Simulation summary

| compound | symmetry | case | theory | result |
|---|---|---|---|---|
| Mo₂S₈TaW | P3m1, trigonal | - | rev-vdW-DF2 | mean density of states in a window of roughly ±0.4 eV centred on E_F 0.189 states/eV per atom |
| Ge₂PbSi | R3m, rhombohedral | Ga on the Si site, 1 in 7 | r²SCAN | mean density of states in a window of roughly ±0.4 eV centred on E_F 0.133 states/eV per atom |
| Co₉NbTaW | R3m, rhombohedral | - | GGA-PBEsol | mean density of states in a window of roughly ±0.4 eV centred on E_F 0.972 states/eV per atom; formation energy referenced to the R3m phases of Ta₂WCo₉ and Nb₂WCo₉ 0.155 meV atom⁻¹ |
| Ag₅O₆Pb₂ | P3̄1m, trigonal | - | PBE+D3(BJ) | mean density of states in a window of roughly ±0.4 eV centred on E_F 0.105 states/eV per atom |
| Nb₅Te₄ | I4/m, tetragonal | neutral Te self-interstitial, 27-atom cell | r2SCAN+rVV10 | mean density of states in a window of roughly ±0.4 eV centred on E_F 0.579 states/eV per atom |
| Cu₃Ni₃Sb₂ | P4̄m2, tetragonal | Ge on the Sb site (next to 8 Cu and 4 Ni), 1 in 8 | GGA-PBEsol | mean density of states in a window of roughly ±0.4 eV centred on E_F 0.532 states/eV per atom |
| NiSeTe | P3m1, trigonal | - | DFT-LDA | mean density of states in a window of roughly ±0.4 eV centred on E_F 0.481 states/eV per atom |
| Al₂Ni | P3̄m1, trigonal | Cd on the Al site, 12.5% Cd | r²SCAN | mean density of states in a window of roughly ±0.4 eV centred on E_F 0.420 states/eV per atom |